Relaxed structures from a DFT study of these cases:
- an O vacancy with added 2 F near the interface of Al2O3 on GaN(0001)
- an O vacancy near the interface of Al2O3 on GaN(0001)

They can include metastable forms and reference structures, such as a clean host or a free molecule. Learned potentials proposed many of the starting structures, and made any amorphous part.

A periodic cell (Al52F2Ga75H4N75O78), relaxed in r2SCAN:
286
Lattice="11.4785 0 0 -0.4415 11.47 0 -0.3313 -0.3754 23.6772" pbc="T T T"
N 3.443 0.895 0.013
N 5.626 3.199 0.002
N 8.761 2.433 0.125
N 2.554 4.012 0.086
N 10.982 4.784 0.085
N 4.812 6.265 0.07
N 6.999 8.573 0.12
N 0.359 1.701 0.208
N 1.717 7.075 0.236
N 10.113 7.86 0.247
N 3.903 9.389 0.205
N 0.841 10.149 0.153
N 6.553 0.168 0.252
N 9.18 10.894 0.291
Ga 5.183 1.476 0.717
Ga 2.181 2.211 0.724
Ga 7.382 3.714 0.686
Ga 4.361 4.482 0.706
Ga 9.627 6.014 0.749
Ga 6.59 6.752 0.718
Ga 10.493 3.019 0.763
Ga 1.248 5.251 0.782
Ga 3.54 7.557 0.769
Ga 5.687 9.825 0.822
Ga 2.593 10.657 0.831
Ga 8.311 0.717 0.873
Ga 0.406 8.377 0.871
Ga 8.719 9.086 0.862
Ga 10.97 11.371 0.852
N 5.206 1.439 2.696
N 2.134 2.207 2.69
N 10.522 2.981 2.718
N 7.423 3.732 2.674
N 4.335 4.498 2.687
N 1.248 5.271 2.728
N 9.639 6.027 2.711
N 6.562 6.788 2.693
N 3.47 7.56 2.723
N 8.306 0.689 2.795
N 0.386 8.338 2.787
N 8.752 9.089 2.789
N 5.673 9.851 2.76
N 2.571 10.632 2.767
N 10.968 11.388 2.779
Ga 5.66 3.224 3.329
Ga 2.577 3.99 3.349
Ga 7.87 5.508 3.339
Ga 4.795 6.274 3.337
Ga 6.526 0.179 3.383
Ga 3.454 0.95 3.379
Ga 0.372 1.715 3.377
Ga 8.75 2.486 3.375
Ga 10.962 4.76 3.374
Ga 1.711 7.043 3.386
Ga 10.082 7.803 3.385
Ga 6.984 8.564 3.39
Ga 3.899 9.345 3.378
Ga 0.817 10.123 3.428
Ga 9.194 10.88 3.413
N 6.533 0.176 5.329
N 3.441 0.939 5.328
N 0.364 1.697 5.33
N 8.758 2.467 5.33
N 5.661 3.224 5.291
N 2.559 3.986 5.312
N 10.959 4.751 5.33
N 7.87 5.518 5.295
N 4.781 6.29 5.295
N 1.686 7.041 5.334
N 10.081 7.805 5.333
N 6.986 8.585 5.336
N 3.887 9.351 5.328
N 0.801 10.106 5.364
N 9.199 10.877 5.357
Ga 7.424 3.74 5.945
Ga 4.333 4.501 5.92
Ga 6.55 6.792 5.941
Ga -0.073 -0.082 6.001
Ga 8.302 0.679 5.97
Ga 5.206 1.448 5.958
Ga 2.121 2.207 5.983
Ga 10.524 2.967 5.982
Ga 1.242 5.261 5.982
Ga 9.628 6.023 5.962
Ga 3.453 7.561 5.95
Ga 0.363 8.316 5.987
Ga 8.762 9.085 5.977
Ga 5.653 9.863 5.967
Ga 2.566 10.626 5.986
N 8.3 0.664 7.922
N 5.188 1.446 7.903
N 2.109 2.198 7.941
N 10.53 2.951 7.942
N 7.426 3.738 7.895
N 4.325 4.509 7.864
N 9.619 6.018 7.911
N 6.554 6.809 7.885
N 3.437 7.569 7.896
N 0.358 8.308 7.939
N 8.775 9.083 7.924
N 5.643 9.875 7.915
N 2.548 10.624 7.933
N -0.064 -0.097 7.954
N 1.228 5.257 7.954
Ga 8.746 2.449 8.538
Ga 5.646 3.231 8.501
Ga 2.583 3.978 8.541
Ga 4.78 6.299 8.483
Ga 6.989 8.608 8.518
Ga 3.874 9.353 8.55
Ga 6.518 0.197 8.571
Ga 3.435 0.929 8.591
Ga 0.361 1.668 8.63
Ga 10.916 4.748 8.578
Ga 7.854 5.525 8.552
Ga 1.689 7.053 8.575
Ga 10.077 7.783 8.586
Ga 0.801 10.079 8.612
Ga 9.202 10.874 8.578
N 5.639 3.249 10.424
N 4.786 6.321 10.4
N 6.993 8.653 10.449
N 6.484 0.241 10.526
N 3.403 0.923 10.549
N 8.745 2.447 10.475
N 2.607 3.974 10.501
N 7.822 5.527 10.512
N 10.075 7.748 10.54
N 3.855 9.359 10.492
N 9.218 10.878 10.521
N 0.354 1.634 10.626
N 10.883 4.743 10.553
N 1.7 7.029 10.557
N 0.806 10.017 10.574
Ga 7.397 3.716 11.04
Ga 1.233 5.217 10.998
Ga 10.481 2.926 11.129
Ga 4.386 4.558 11.057
Ga 6.513 6.855 11.072
Ga 3.492 7.568 11.109
Ga 8.774 9.1 11.091
Ga 5.636 9.903 11.069
Ga 8.286 0.663 11.175
Ga 5.144 1.528 11.188
Ga 2.13 2.216 11.212
Ga 2.542 10.605 11.206
Ga 9.537 6.016 11.278
Ga 0.342 8.238 11.251
Ga -0.51 11.269 11.286
H 8.343 0.618 12.708
O 1.129 5.046 12.832
O 6.575 7.352 12.837
O 4.755 2.009 12.945
O 7.318 3.365 12.866
O 4.803 4.804 12.879
O 3.842 7.437 12.916
O 9.054 8.951 12.92
O 5.322 9.924 12.884
O 1.829 2.478 13.05
O 10.395 3.01 13.065
O 9.026 6.116 13.13
O -0.261 10.709 13.077
O 2.555 10.825 13.095
O 0.215 7.868 13.166
Al 5.608 3.36 13.716
Al 8.128 7.656 13.674
Al 0.5 3.61 13.778
Al 5.27 8.302 13.818
Al 8.735 2.894 13.854
Al 0.831 6.391 13.929
Al 4.16 10.8 13.935
Al 3.982 5.982 13.971
Al 10.545 9.21 14.06
Al 1.113 11.179 14.284
Al 2.84 2.461 14.535
O 8.613 1.336 14.739
O -0.302 5.239 14.799
O 2.375 6.206 14.821
Al 9.318 5.721 14.92
O 6.929 8.591 14.86
O 5.49 0.442 14.967
O 4.062 3.767 14.965
O 4.221 9.358 14.989
O 0.361 0.822 15.112
O 5.058 6.811 15.077
O 9.605 7.615 15.1
O 2.984 0.789 15.21
O 6.575 2.989 15.229
O 8.949 3.991 15.168
O 0.684 9.681 15.233
O 9.405 10.235 15.197
Al 10.098 0.489 15.346
O 1.324 3.181 15.366
Al 6.974 1.169 15.555
O 7.495 5.923 15.645
Al 7.928 9.618 15.937
Al 6.463 7.293 16.15
Al 7.439 4.209 16.286
Al 4.455 0.827 16.453
O 7.225 11.088 16.538
Al 0.586 1.956 16.592
Al -0.193 4.99 16.592
Al 2.362 6.472 16.576
Al 4.36 4.013 16.719
Al 4.01 9.118 16.683
O 10.303 1.36 16.849
O 9.7 5.76 16.884
O 2.489 8.215 16.856
Al 0.931 9.169 16.889
Al 9.564 7.55 17.044
O 0.72 6.352 17.052
O 7.923 8.257 17.089
O 6.1 1.428 17.166
O 3.783 2.396 17.161
O 5.929 4.536 17.407
O 5.26 8.007 17.383
O 10.718 8.878 17.395
O 3.92 10.745 17.425
O -0.112 3.486 17.49
O 3.281 5.262 17.473
O 8.47 3.78 17.77
Al 7.119 0.39 18.048
Al 9.577 2.445 18.005
O 1.508 1.419 18.068
O 1.488 9.888 18.487
Al 9.028 5.297 18.694
O 8.476 1.178 18.753
Al 3.249 2.312 18.845
O 9.617 7.069 18.911
Al 5.02 7.699 19.126
Al 10.302 9.378 19.06
Al 1.532 0.036 19.2
O 5.865 10.829 19.22
O 2.113 3.674 19.3
Al 5.864 4.546 19.252
Al 4.045 10.669 19.33
O -0.621 11.063 19.288
Al 0.308 3.431 19.381
Al 2.92 5.313 19.412
O 3.664 8.838 19.394
O 8.7 10.118 19.392
O 3.352 0.619 19.545
O 10.558 2.173 19.5
O 10.674 4.879 19.47
O 1.691 6.638 19.507
O 4.764 3.148 19.559
O 4.683 6.002 19.567
Al 9.852 0.509 19.677
Al -0.226 6.605 19.705
Al 1.846 8.455 19.659
O 7.533 5.125 19.777
O 0.006 8.391 19.945
Al 7.095 9.772 19.875
O 6.452 8.194 19.954
O 1.54 -0.1 21.183
O 0.556 3.591 21.305
O 3.059 5.126 21.302
O 3.926 10.675 21.315
O 9.37 0.634 21.418
O 6.731 1.927 21.36
O 5.708 4.442 21.45
Al 5.21 2.753 21.531
O 10.81 6.291 21.508
F 8.415 7.635 21.472
O 1.911 8.805 21.465
O 3.411 2.277 21.585
O 8.954 3.762 21.584
O 7.201 9.894 21.645
Al 3.156 0.501 21.722
Al 7.47 4.858 21.655
O 4.671 7.771 21.693
Al 4.597 5.909 21.825
F 6.561 6.442 21.779
O 10.226 9.466 21.79
Al 8.348 2.053 21.918
Al 2.252 3.655 21.879
Al 10.604 4.492 21.863
Al 6.54 8.195 21.866
Al 0.525 9.856 21.942
Al 3.565 9.077 22.023
Al 9.977 7.699 22.124
Al 8.785 10.501 22.148
H 6.269 -0.215 22.908
H 0.011 1.3 22.864
H 1.368 6.718 22.892
N 7.583 5.1 23.668

A periodic cell (Al52F2Ga75H4N75O78), relaxed in HSE06:
286
Lattice="11.4785 0 0 -0.4415 11.47 0 -0.3313 -0.3754 23.6772" pbc="T T T"
N 3.447 0.892 0.016
N 5.626 3.196 0.012
N 7.913 5.468 -0.002
N 8.765 2.429 0.135
N 2.556 4.008 0.084
N 10.986 4.779 0.09
N 4.811 6.263 0.081
N 7.001 8.57 0.124
N 0.363 1.696 0.215
N 1.719 7.072 0.245
N 10.117 7.856 0.246
N 3.906 9.384 0.202
N 0.846 10.144 0.161
N 6.557 0.164 0.259
N 9.184 10.89 0.29
Ga 5.186 1.471 0.721
Ga 2.184 2.208 0.725
Ga 7.384 3.709 0.691
Ga 4.361 4.478 0.71
Ga 9.629 6.01 0.748
Ga 6.592 6.747 0.719
Ga 10.498 3.015 0.77
Ga 1.251 5.247 0.785
Ga 3.54 7.556 0.775
Ga 5.689 9.821 0.824
Ga 2.598 10.652 0.831
Ga 8.316 0.711 0.876
Ga 0.407 8.372 0.877
Ga 8.723 9.082 0.86
Ga 10.973 11.367 0.855
N 5.209 1.436 2.699
N 2.138 2.205 2.692
N 10.525 2.978 2.723
N 7.426 3.728 2.679
N 4.337 4.495 2.691
N 1.251 5.267 2.731
N 9.642 6.024 2.711
N 6.564 6.785 2.694
N 3.472 7.557 2.729
N 8.31 0.685 2.798
N 0.388 8.335 2.791
N 8.755 9.086 2.788
N 5.675 9.848 2.762
N 2.575 10.628 2.768
N 10.971 11.384 2.781
Ga 5.663 3.221 3.33
Ga 7.873 5.505 3.339
Ga 4.798 6.272 3.339
Ga 6.53 0.175 3.384
Ga 3.457 0.947 3.379
Ga 0.376 1.711 3.378
Ga 8.753 2.482 3.377
Ga 2.579 3.986 3.351
Ga 10.965 4.758 3.375
Ga 1.713 7.04 3.389
Ga 10.084 7.8 3.386
Ga 6.987 8.56 3.39
Ga 3.902 9.343 3.381
Ga 0.82 10.12 3.428
Ga 9.197 10.876 3.414
N 6.537 0.174 5.329
N 3.443 0.937 5.328
N 0.367 1.695 5.331
N 8.761 2.465 5.331
N 5.663 3.223 5.292
N 2.561 3.984 5.314
N 10.962 4.75 5.331
N 7.873 5.516 5.295
N 4.784 6.287 5.297
N 1.69 7.039 5.337
N 10.084 7.803 5.334
N 6.99 8.582 5.336
N 3.89 9.348 5.33
N 0.804 10.104 5.364
N 9.203 10.874 5.357
Ga 7.426 3.739 5.943
Ga 4.336 4.499 5.921
Ga 6.553 6.79 5.941
Ga -0.07 -0.085 6.001
Ga 8.306 0.676 5.969
Ga 5.209 1.446 5.957
Ga 2.124 2.205 5.983
Ga 10.527 2.965 5.981
Ga 1.245 5.258 5.982
Ga 9.631 6.021 5.962
Ga 3.457 7.559 5.952
Ga 0.366 8.314 5.987
Ga 8.765 9.082 5.976
Ga 5.657 9.86 5.965
Ga 2.569 10.623 5.985
N 8.305 0.664 7.92
N 5.192 1.445 7.902
N 2.112 2.197 7.94
N 10.534 2.95 7.94
N 7.429 3.738 7.892
N 4.327 4.508 7.864
N 9.622 6.016 7.91
N 6.556 6.808 7.885
N 3.441 7.567 7.898
N 0.361 8.306 7.939
N 8.779 9.082 7.924
N 5.647 9.873 7.912
N 2.551 10.623 7.932
N -0.06 -0.099 7.954
N 1.232 5.256 7.954
Ga 8.75 2.45 8.533
Ga 5.649 3.232 8.498
Ga 2.586 3.976 8.541
Ga 4.784 6.296 8.484
Ga 6.992 8.607 8.517
Ga 3.878 9.353 8.545
Ga 6.524 0.195 8.564
Ga 3.437 0.928 8.588
Ga 0.364 1.667 8.63
Ga 10.919 4.746 8.576
Ga 7.857 5.524 8.551
Ga 1.692 7.051 8.573
Ga 10.08 7.781 8.584
Ga 0.805 10.077 8.611
Ga 9.207 10.872 8.576
N 5.641 3.251 10.42
N 4.792 6.317 10.404
N 6.997 8.655 10.447
N 6.491 0.239 10.517
N 3.406 0.922 10.545
N 8.748 2.453 10.467
N 2.609 3.973 10.5
N 7.824 5.527 10.511
N 10.079 7.747 10.538
N 3.859 9.362 10.486
N 9.223 10.876 10.521
N 0.356 1.633 10.626
N 10.886 4.742 10.55
N 1.705 7.026 10.556
N 0.811 10.013 10.574
Ga 7.399 3.715 11.039
Ga 1.234 5.215 10.997
Ga 10.483 2.926 11.129
Ga 4.387 4.554 11.061
Ga 6.52 6.858 11.07
Ga 3.498 7.571 11.097
Ga 8.779 9.099 11.09
Ga 5.639 9.906 11.066
Ga 8.292 0.669 11.16
Ga 5.152 1.525 11.173
Ga 2.133 2.215 11.211
Ga 2.546 10.606 11.204
Ga 9.54 6.015 11.274
Ga 0.346 8.233 11.25
Ga -0.504 11.266 11.284
H 8.354 0.646 12.7
O 1.119 5.039 12.829
O 6.586 7.361 12.834
O 4.78 1.982 12.93
O 7.314 3.366 12.862
O 4.778 4.79 12.895
O 3.861 7.456 12.902
O 9.065 8.947 12.918
O 5.324 9.936 12.88
O 1.834 2.475 13.05
O 10.393 3.006 13.063
O 9.031 6.119 13.13
O -0.252 10.702 13.078
O 2.556 10.819 13.095
O 0.222 7.857 13.165
Al 5.598 3.336 13.722
Al 8.14 7.655 13.674
Al 0.499 3.603 13.775
Al 5.286 8.319 13.814
Al 8.725 2.89 13.855
Al 0.833 6.379 13.929
Al 4.159 10.809 13.935
Al 3.996 6.016 13.951
Al 10.553 9.205 14.058
Al 1.115 11.159 14.291
Al 2.826 2.439 14.545
O 8.622 1.329 14.736
O -0.297 5.229 14.797
O 2.391 6.199 14.802
Al 9.319 5.72 14.92
O 6.941 8.593 14.856
O 5.494 0.441 14.972
O 4.078 3.693 14.978
O 4.232 9.365 14.987
O 0.373 0.804 15.127
O 5.067 6.826 15.067
O 9.6 7.611 15.101
O 2.99 0.769 15.212
O 6.597 2.977 15.22
O 8.947 3.994 15.161
O 0.681 9.66 15.236
O 9.416 10.234 15.195
Al 10.107 0.486 15.345
O 1.317 3.166 15.364
Al 6.982 1.161 15.551
O 7.495 5.922 15.66
Al 7.944 9.612 15.931
Al 6.47 7.3 16.143
Al 7.444 4.204 16.281
Al 4.464 0.817 16.457
O 7.238 11.081 16.529
Al 0.589 1.95 16.6
Al -0.188 4.989 16.59
Al 2.377 6.462 16.56
Al 4.359 3.98 16.724
Al 4.018 9.113 16.678
O 10.31 1.37 16.841
O 2.5 8.205 16.846
O 9.707 5.752 16.878
Al 0.929 9.134 16.886
O 0.729 6.36 17.015
Al 9.558 7.537 17.048
O 7.925 8.258 17.086
O 6.111 1.415 17.161
O 3.785 2.369 17.185
O 5.927 4.51 17.403
O 5.264 8.004 17.382
O 10.714 8.863 17.403
O 3.926 10.734 17.43
O -0.096 3.49 17.494
O 3.278 5.24 17.462
O 8.478 3.773 17.765
Al 7.128 0.374 18.039
Al 9.579 2.438 18.004
O 1.502 1.417 18.084
O 1.476 9.868 18.485
O 8.485 1.162 18.743
Al 9.029 5.278 18.697
Al 3.254 2.305 18.866
O 9.611 7.042 18.907
Al 5.019 7.696 19.125
Al 10.315 9.384 19.063
Al 1.538 0.024 19.2
Al 5.859 4.542 19.243
O 5.873 10.823 19.218
O 2.118 3.667 19.316
Al 4.05 10.657 19.33
O -0.618 11.065 19.294
Al 0.311 3.423 19.38
Al 2.921 5.309 19.409
O 3.661 8.83 19.401
O 8.711 10.112 19.411
O 3.352 0.605 19.548
O 10.554 2.172 19.498
O 10.675 4.868 19.473
O 4.68 5.997 19.549
O 1.681 6.63 19.496
O 4.765 3.149 19.573
Al 9.853 0.507 19.682
Al -0.237 6.594 19.709
Al 1.839 8.444 19.661
O 7.527 5.096 19.778
Al 7.1 9.771 19.883
O 6.444 8.2 19.959
O -0.004 8.377 19.952
O 1.548 -0.111 21.186
O 0.557 3.588 21.308
O 3.058 5.129 21.301
O 3.928 10.665 21.315
O 9.364 0.633 21.42
O 6.74 1.964 21.371
Al 5.209 2.764 21.547
O 5.695 4.455 21.468
O 10.805 6.285 21.509
F 8.427 7.665 21.466
O 1.909 8.796 21.465
O 3.414 2.27 21.585
O 8.959 3.763 21.596
Al 3.161 0.492 21.724
Al 7.462 4.841 21.658
O 4.676 7.758 21.699
O 7.199 9.895 21.651
Al 4.59 5.906 21.841
F 6.592 6.441 21.778
O 10.24 9.47 21.801
Al 8.354 2.057 21.93
Al 2.254 3.653 21.873
Al 10.607 4.489 21.868
Al 6.543 8.191 21.869
Al 3.567 9.067 22.018
Al 0.535 9.854 21.952
Al 9.985 7.701 22.123
Al 8.789 10.496 22.145
H 6.274 -0.224 22.918
H 0.013 1.297 22.874
H 1.368 6.716 22.904
